DFT results

| compound | space group | case | functional | result |
|---|---|---|---|---|
| Ac<sub>2</sub>Pt<sub>3</sub>Si | R-3m | - | DFT (r2SCAN) | magnetic moment 0.00 μB/atom |
| Co<sub>2</sub>F<sub>7</sub> | P-1 | - | r2SCAN+U | density 3.75 g/cm³; energy above competing phases 34 meV/atom |
| cesium manganese(II) hexacyanoferrate(II) | Fm-3m | - | r2SCAN+rVV10 | magnetic moment 0.31 μB/atom |
| Mg2ZnBe2Se5 | P1 | - | r2SCANh | formation energy -1.14 eV/atom |
| Ba<sub>3</sub>Si<sub>4</sub>B<sub>4</sub>O<sub>17</sub> | P-1 | - | DFT (r2SCAN) | volume 12.3 Å³/atom |
| Ni<sub>5</sub>VO<sub>8</sub> | F-43m | - | r2SCAN+U | volume 10.1 Å³/atom |
| Ti<sub>5</sub>Cl<sub>4</sub> | P3m1 | - | r2SCAN+D4 | density 3.75 g/cm³; energy above competing phases 34 meV/atom; states at Fermi level 0.30 per eV per atom |
| Ni2Be12C3 | I4/mmm | no spin | DFT (r2SCAN) | bulk modulus 183 GPa |